Simulation summary

r2SCAN run on rhombohedral Sr2AsBr [R-3m], lattice fixed to that of Sr2AsCl finished: elastic constant C13 = 27.42 GPa, elastic constant C33 = 49.11 GPa, elastic constant C44 = 26.85 GPa, Poisson's ratio (Hill average) = 0.253, longitudinal speed of sound in a polycrystal = 3.996 km/s, transverse speed of sound in a polycrystal = 2.298 km/s